Simulation summary

With optB86b-vdW, we obtain for Mo substituting for W (14-fold site) in Ta3W4Cr [P4/mmm] (1 in 16) (remark: doubtful: it includes the strain energy of another functional's geometry) a substitution energy of -0.1 eV.

Calculations on Cr3Fe2Ir4 [Immm, No. 71] with DFT-LDA (remark: not the ground state; doubtful) yield a magnetic moment of 0.5 μB/atom.

With r²SCAN50, we obtain for the neutral Br vacancy in YHBrI [P-6m2, No. 187] (32 atoms/cell) (remark: doubtful) a calculated widest gap near the Fermi level of 3.219 eV.

With hybrid DFT (HSE06), we obtain for Nb5GaSn2 [C2/c, No. 15] (remark: doubtful: it includes the strain energy of another functional's geometry) a formation energy of -0.4 eV/atom.

Calculations on a Ge-for-Al substitution (site 2 of 2) in In4Al2NP5 [Pm, No. 6] (1/4 substitution) with DFT (PBEsol) yield a substitution energy of 1.4 eV.

Calculations on the Ag9Cu (101) surface [P4/m, No. 83] (slab thickness = 13.5 Å) with HSE12 (remark: doubtful: it includes the strain energy of another functional's geometry) yield a surface energy of 1.0 J/m2.

Calculations on W substituting for Hf in HfTe5 [Cmcm] (1 in 6) with rVV10 yield a substitution energy of 3.4 eV.

Calculations on a F-for-N substitution in Hf3AlN [Cmcm, No. 63] (1/6 substitution) with DFT (PBEsol) yield a density of states within about 0.4 eV of the Fermi level of 0.524 states/eV per atom.

Calculations on the Sc2Cu2Sn (110) surface [Cmmm, No. 65] (slab thickness = 7.9 Å) with hybrid DFT (HSE06) yield a density of states within about 0.2 eV of the Fermi level of 0.546 states/eV per atom.

Calculations on the (101) surface of Mg5Pt3 [I4/mcm] (9.4 Å film) with HISS (remark: doubtful) yield a density of states within about 0.2 eV of the Fermi level of 0.338 states/eV per atom.

With DFT (r2SCAN), we obtain for PdGaO2 [P63/mmc, No. 194] a density of states within about 0.4 eV of the Fermi level of 0.135 states/eV per atom.

With DFT (r2SCAN), we obtain for the Lu5Ir2 (001) surface [C2/c, No. 15] (slab thickness = 7.0 Å) a surface energy of 1.4 J/m2.

Calculations on BaCoSeSO8 [Cm, No. 8] with hybrid DFT (HSE06) yield a magnetic moment of 0.2 μB/atom.

Calculations on the CrFe2Pd8 (001) surface [C2/m, No. 12] (slab thickness = 11.6 Å) with hybrid DFT (HSE06) (remark: not the ground state) yield a work function of 4.5 eV.

Calculations on neutral O in an interstitial position in NpGe3 [P4/mmm, No. 123] (Ge-rich limit, 32-atom supercell) with DFT (PBEsol) yield a formation energy of -1.0 eV.

With optB88-vdW, we obtain for the dihafnium nitride (001) surface [Pnnm, No. 58] (slab thickness = 8.0 Å) a density of states within about 0.2 eV of the Fermi level of 0.788 states/eV per atom.